DFT results

Compound  Case  Method  net atomic charge of molybdenum from intrinsic atomic orbitals [e]  IAO charge on the F ligand [e]  IAO group charge averaged over the hydroxide ligands [e]  O(oxo) IAO charge [e]  net charge of the inner-sphere water molecule in the intrinsic atomic orbital basis [e]  IAO charge on the most positive H [e]
aqueous [MoOF(OH)3(H2O)]⁻  distorted octahedral, doublet  ωB97M-V/SMD//B3LYP-D4 with no outer waters  1.82  -0.65  -0.53  -0.65  0.06  0.416